Calculated properties

r2SCAN+SOC run on VZrTi2Si8 (vanadium zirconium titanium silicide) (#38) (remark: doubtful: it includes the strain energy of another functional's geometry) finished: ΔE_f = -0.5 eV/atom
PET-OMat-S (machine-learned potential) run on Pb3Hf2S7 (lead hafnium sulfide) (#139) finished: ΔE_f = -0.9 eV/atom
MACE-MPA-0 (machine-learned potential) run on PdNi3Si4 (palladium nickel silicide) (#6) finished: ΔE_f = -0.5 eV/atom
LDA run on Sc3AlN4 (scandium aluminum nitride) (#44) finished: ΔE_f = -2.0 eV/atom